{"formula": "V3Al", "sg": "Pm-3n, no. 223", "case": "(001) plane strained biaxially by +1.5%, remaining dimensions unchanged", "xc": "WC", "density of states within about 0.2 eV of the Fermi level [states/eV per atom]": 1.936}
{"formula": "SnSi8C", "sg": "R3m, no. 160", "case": "pressure: 9 GPa", "xc": "GFN1-xTB (tight binding)", "density of states within about 0.2 eV of the Fermi level [states/eV per atom]": 0.246}
{"formula": "HfPdFeGa", "sg": "F-43m", "xc": "r²SCAN", "remark": "not the ground state", "density of states within about 0.2 eV of the Fermi level [states/eV per atom]": 0.539, "mean Fermi velocity [10⁵ m/s]": 3.956, "spin polarisation near the Fermi level [%]": -8.86, "shear modulus (Hill average) [GPa]": 53.58, "Young's modulus (Hill average) [GPa]": 143.2, "elastic constant C11 [GPa]": 195.5}
{"formula": "Sc5GeTe4", "sg": "I4/m, no. 87", "case": "applied [100]–[001] shear of +4.5%", "xc": "r²SCAN", "density of states within about 0.2 eV of the Fermi level [states/eV per atom]": 0.612, "energy relative to the unstrained cell [meV/atom]": 4.637, "shear stress [GPa]": 1.319}
{"formula": "In5PSb4", "sg": "Cmmm, no. 65", "case": "pressure: 1 GPa", "xc": "HSE06", "density of states within about 0.2 eV of the Fermi level [states/eV per atom]": 0.362}
{"formula": "Fe2Si (diiron silicide)", "sg": "P-3m1, no. 164", "xc": "PBEsol", "density of states within about 0.2 eV of the Fermi level [states/eV per atom]": 0.584, "spin polarisation near the Fermi level [%]": 52.54, "largest spin moment on one atom [μB]": 2.520, "magnetocrystalline anisotropy (positive for an easy axis) [meV/atom]": -0.040, "magnetocrystalline anisotropy per volume (positive for an easy axis) [MJ/m³]": -0.623, "orbital moment of the most magnetic element [μB]": 0.015}
{"formula": "Cu3AsS4", "sg": "P-43m", "case": "-0.8% biaxial strain in the (001) plane", "xc": "HSE06", "density of states within about 0.2 eV of the Fermi level [states/eV per atom]": 0.099}
{"formula": "Mn4PtPdNi2", "sg": "Cmmm, no. 65", "case": "pressure: 10 GPa", "xc": "PBEsol", "density of states within about 0.2 eV of the Fermi level [states/eV per atom]": 1.321, "spin polarisation near the Fermi level [%]": 36.99, "shear modulus (Hill average) [GPa]": 136.2, "Young's modulus (Hill average) [GPa]": 348.6, "largest spin moment on one atom [μB]": 1.627, "Poisson's ratio (Hill average)": 0.280}
{"formula": "Pt2Ni3Pb4", "sg": "P3m1, no. 156", "case": "(0001) biaxial strain, ε = -0.75%", "xc": "PBEsol", "density of states within about 0.2 eV of the Fermi level [states/eV per atom]": 0.525, "energy relative to the unstrained cell [meV/atom]": 1.402, "mean in-plane stress, positive in tension [GPa]": -1.647}
{"formula": "A15 Nb3Au", "case": "under uniaxial strain of +1.5% in the [001] direction", "xc": "PBEsol", "density of states within about 0.2 eV of the Fermi level [states/eV per atom]": 1.443, "energy relative to the unstrained cell [meV/atom]": 3.342, "uniaxial stress, positive in tension [GPa]": 4.452}
{"formula": "A15 Nb3In", "case": "(001) biaxial strain, ε = +1%", "xc": "LDA", "density of states within about 0.2 eV of the Fermi level [states/eV per atom]": 1.624}
{"formula": "ScGe2", "sg": "C2/m", "xc": "WC", "density of states within about 0.2 eV of the Fermi level [states/eV per atom]": 0.336}
{"formula": "Fe2Mn3Pt2Ni", "sg": "Pmm2, no. 25", "case": "(001) plane strained biaxially by +3%, remaining dimensions unchanged", "xc": "r²SCAN", "density of states within about 0.2 eV of the Fermi level [states/eV per atom]": 0.734, "spin polarisation near the Fermi level [%]": -56.18, "largest spin moment on one atom [μB]": 3.660}
{"formula": "BaZrPd2Sb2", "sg": "P-3m1, no. 164", "xc": "r²SCAN", "density of states within about 0.2 eV of the Fermi level [states/eV per atom]": 0.445}
{"formula": "Hf2NbMo3", "sg": "R-3m, no. 166", "case": "(0001) biaxial strain, ε = +1%", "xc": "PBEsol", "density of states within about 0.2 eV of the Fermi level [states/eV per atom]": 0.600, "energy relative to the unstrained cell [meV/atom]": 3.227, "mean in-plane stress, positive in tension [GPa]": 3.120}
{"formula": "Ag2CuSnSe4", "sg": "I-4, no. 82", "xc": "r²SCAN", "density of states within about 0.2 eV of the Fermi level [states/eV per atom]": 0.625}
{"formula": "PdNb2S6", "sg": "C2/m, no. 12", "case": "pressure: 2 GPa", "xc": "r2SCAN+rVV10", "density of states within about 0.2 eV of the Fermi level [states/eV per atom]": 0.145}
{"formula": "WSi", "sg": "P213", "case": "+3% uniaxial strain along [111]", "xc": "TPSS", "density of states within about 0.2 eV of the Fermi level [states/eV per atom]": 0.597}
{"formula": "ScIrCoGe", "sg": "F-43m, no. 216", "case": "pressure: 20 GPa", "xc": "r²SCAN", "density of states within about 0.2 eV of the Fermi level [states/eV per atom]": 0.263, "mean Fermi velocity [10⁵ m/s]": 5.341, "spin polarisation near the Fermi level [%]": 90.76, "largest spin moment on one atom [μB]": 1.174}
{"formula": "NiTiPt", "sg": "Imma", "case": "at 4.5 GPa", "xc": "HSE06", "density of states within about 0.2 eV of the Fermi level [states/eV per atom]": 0.296}
{"formula": "LuNi4Ga2Al", "sg": "R-3m, no. 166", "xc": "r²SCAN", "density of states within about 0.2 eV of the Fermi level [states/eV per atom]": 0.452}
{"formula": "TiNb6Au", "sg": "Amm2, no. 38", "xc": "PBEsol", "density of states within about 0.2 eV of the Fermi level [states/eV per atom]": 0.879}
{"formula": "FeIr4In3", "sg": "P4/mmm", "case": "-2.4% biaxial strain in the (001) plane", "xc": "HSE06", "density of states within about 0.2 eV of the Fermi level [states/eV per atom]": 0.262, "spin polarisation near the Fermi level [%]": -15.13, "largest spin moment on one atom [μB]": 3.732}
{"formula": "Hf3Pt2PdAl3", "sg": "P-62m", "xc": "PBEsol", "density of states within about 0.2 eV of the Fermi level [states/eV per atom]": 0.284, "shear modulus (Hill average) [GPa]": 76.23, "Young's modulus (Hill average) [GPa]": 198.7, "elastic constant C11 [GPa]": 270.8, "elastic constant C12 [GPa]": 107.7, "elastic constant C13 [GPa]": 140.4}
{"formula": "TaZnAl2", "sg": "I-4m2, no. 119", "xc": "HSE12s", "density of states within about 0.2 eV of the Fermi level [states/eV per atom]": 0.262, "mean Fermi velocity [10⁵ m/s]": 6.943, "shear modulus (Hill average) [GPa]": 92.10, "Young's modulus (Hill average) [GPa]": 224.7, "energy relative to the I4/mmm structure [meV/atom]": 4.83, "Poisson's ratio (Hill average)": 0.220}
{"formula": "Pt2AgNiSi4", "sg": "Pm, no. 6", "case": "(001) biaxial strain, ε = +3%", "xc": "LDA", "density of states within about 0.2 eV of the Fermi level [states/eV per atom]": 0.326}
{"formula": "TaV3Pt4", "sg": "Pmm2, no. 25", "xc": "r²SCAN", "density of states within about 0.2 eV of the Fermi level [states/eV per atom]": 0.687}
{"formula": "TiMo4Al", "sg": "C2/m, no. 12", "case": "under uniaxial strain of -1.5% in the [001] direction", "xc": "BEEF-vdW", "density of states within about 0.2 eV of the Fermi level [states/eV per atom]": 0.817}
{"formula": "Y2W", "sg": "I4/mmm, no. 139", "xc": "TM", "density of states within about 0.2 eV of the Fermi level [states/eV per atom]": 1.478, "mean Fermi velocity [10⁵ m/s]": 3.311}
{"formula": "VRh", "sg": "Cmmm", "xc": "WC", "density of states within about 0.2 eV of the Fermi level [states/eV per atom]": 0.779, "mean Fermi velocity [10⁵ m/s]": 2.680}
{"formula": "Ir3PtAl4", "sg": "R-3m, no. 166", "xc": "r2SCAN+rVV10", "density of states within about 0.2 eV of the Fermi level [states/eV per atom]": 0.701}
{"formula": "PoSe3", "sg": "Im-3m, no. 229", "case": "(001) plane strained biaxially by +2.25%, remaining dimensions unchanged", "xc": "MS0", "density of states within about 0.2 eV of the Fermi level [states/eV per atom]": 0.590, "mean Fermi velocity [10⁵ m/s]": 12.28, "mean in-plane stress, positive in tension [GPa]": 3.176}